DFT results

formula	system	theory	remark	Co 2p3/2 CLS relative to the substrate component [eV]
bare Co(0001) surface	surface Co atom (bonded to 9 Co, and to S of the adsorbate; 0.1 Å above the adsorbate-free surface's top heavy atom) beside intact adsorbed thiophene, coverage 1.19 per nm²	PBEsol ΔSCF on r2SCAN+rVV10 geometries	its lab check passed, but had no case like this; at best metastable, as a reacted form is lower; about the mean of a spin-split line	-0.11